Crystal & Symmetry & Theory & Mn magnetic moment [μ_B] \\
\hline
B$_4$Mn$_3$O$_{12}$Pb & R32, #155 & r2SCAN+U & 3.26 \\